Computed values

Task: estimate the PBEsol result for Al4PAsSb2 (Cm).
Answer: K0 63 GPa

Q: What does PET-MAD-S 1.6 (machine-learned potential) give for BaSbH (R3m)?
A: The K0 is 27 GPa.

Task: estimate the PBEsol result for NbW2MoC4 (Cmm2).
Answer: K0 365 GPa

Task: estimate the PET-MAD-S 1.6 (machine-learned potential) result for ZrPt2Ga (P6_3/mmc).
Answer: K0 173 GPa

Task: estimate the rVV10 result for Sc3BiSeTe5 (Cm).
Answer: K0 32 GPa

Task: estimate the PBEsol result for Ta2VN3 (Cm).
Answer: K0 355 GPa

Q: What does PET-MAD-S 1.6 (machine-learned potential) give for PtPd2Al (Fmmm)?
A: The K0 is 173 GPa.

Q: What does PBEsol give for Y2InP (R-3m)?
A: The K0 is 65 GPa.

Task: estimate the PET-OMAD-S (machine-learned potential) result for CaAl2Se4 (I422).
Answer: K0 36 GPa

Task: estimate the r²SCAN result for pyrite-type MgSe2 (Pa-3).
Answer: K0 56 GPa

Task: estimate the PBEsol result for ordered Al0.5Ga0.5N (Pmc2_1).
Answer: K0 196 GPa

Q: What does HSE06 give for CaLa2SiN (P4/mmm)?
A: The K0 is 75 GPa.

Task: estimate the HSE12 result for Pt2CoAl (P4/mmm).
Answer: K0 205 GPa

Q: What does PBEsol give for Nb2WMo2 (I4/mmm)?
A: The K0 is 248 GPa.

Task: estimate the PET-OMAD-S (machine-learned potential) result for LuBiO2S (P3m1).
Answer: K0 100 GPa

Q: What does PET-OMAD-S (machine-learned potential) give for Ca4Ir2PdPtZn2 (Cm)?
A: The K0 is 88 GPa.

Task: estimate the MACE-MPA-0 (machine-learned potential) result for RuAgZnSn (F-43m).
Answer: K0 115 GPa

Q: What does PBEsol give for SrCaHgF6 (Imm2)?
A: The K0 is 86 GPa.

Q: What does PBEsol give for Rb4K4SeS3 (Pm)?
A: The K0 is 19 GPa.

Task: estimate the PBEsol result for PtNi2Al (I-4m2).
Answer: K0 216 GPa

Task: estimate the PBEsol result for In5AlN3P3 (P3m1).
Answer: K0 92 GPa

Task: estimate the PBEsol result for YScSn (P4/nmm).
Answer: K0 70 GPa

Task: estimate the GFN1-xTB (tight binding) result for B3N2P (P3m1).
Answer: K0 267 GPa

Task: estimate the MACE-MPA-0 (machine-learned potential) result for Ti3RuCN (Imm2).
Answer: K0 170 GPa

Task: estimate the SevenNet-l3i5 (machine-learned potential) result for Cu2AgNi3O6 (C2/m) (remark: doubtful: the cell is unstable against strain in DFT).
Answer: K0 137 GPa

Task: estimate the PBEsol result for LiZrRuP (F-43m).
Answer: K0 166 GPa

In experiments on HfGeO4 (I41/a), the bulk modulus is 242 GPa.
Q: What does PET-OMat-S (machine-learned potential) give for hafnium germanate (HfGeO4) (I4_1/amd)?
A: The K0 is 201 GPa.

Task: estimate the PBEsol result for calcium silicon nitride (CaSiN2) (I-42d).
Answer: K0 143 GPa

Q: What does PBEsol give for Sr2AgSn3 (Cm)?
A: The K0 is 45 GPa.

Q: What does PET-OMAD-S (machine-learned potential) give for Zn2AsBr (P-4m2)?
A: The K0 is 43 GPa.

Task: estimate the PBEsol result for CaBi2S4 (C2/m).
Answer: K0 30 GPa

Task: estimate the PBEsol result for TiPdTe4 (P-3m1).
Answer: K0 47 GPa